With B3LYP-D4/C-PCM, we obtain for the reaction of H₃O⁺(aq) with the SiO₂ model cluster Si(OH)₃-OSi(OH)₂F that hydrolyzes the Si–O bond (3 further explicit waters, etchant at 1 mol/L, associative path) (remark: this method missed its lab check; a structure keeps a stray imaginary mode; probably too high, as the hydronium must stay beside the bond) a ΔG at 25 °C from the lower to the upper of the two points defining the ωB97M-V barrier of 98.4 kJ mol⁻¹.